Calculated properties

* AlGa2In3Sb6 in P-4m2: r²SCAN ΔH_f -0.22 eV per atom
* Cd3Pd in I4/mmm: HSE calculated bandgap energy 0.00 eV
* ordered Mg0.5Zn0.5Lu in P4/mmm: GGA-PBEsol elastic Debye temperature θ_D 216.9 K
* Sr2AuN in R-3m: GGA-PBEsol frequency of the lowest Γ-point optical mode (negative values denote imaginary frequencies) 62.32 cm^-1
* MgTlBiCl6 in P312, +1.2% biaxial strain in the (11-20) plane: GGA-PBEsol frequency of the lowest Γ-point optical mode (negative values denote imaginary frequencies) 29.93 cm^-1, relative permittivity ε_r (electronic contribution, averaged over directions) 3.537, directionally averaged long-wavelength refractive index 1.881
* W2NbVC2 in Pm: HSE (remark: doubtful: it includes the strain energy of another functional's geometry) ΔH_f -0.35 eV per atom
* VHfCN in P4/nmm: HISS+SOC near-Fermi-level density of states (DOS, window half-width ≈ 0.2 eV) 0.268 states/eV per atom
* Pd2PtIn3 in P-3m1: BEEF-vdW ΔH_f -0.45 eV per atom
* ZrSi2C3 in Imm2: GGA-PBEsol elastic Debye temperature θ_D 543.0 K
* Ca3BAsO3 in P6_3/mmc: GGA-PBEsol static dielectric constant κ 14.3
* BeSrSbH in P3m1, +3% uniaxial strain along [0001]: GGA-PBEsol frequency of the lowest Γ-point optical mode (negative values denote imaginary frequencies) 118.8 cm^-1
* ordered TaSe0.75S1.25 in P3m1: r2SCAN+rVV10 (remark: doubtful: it includes the strain energy of another functional's geometry) ΔH_f -1.11 eV per atom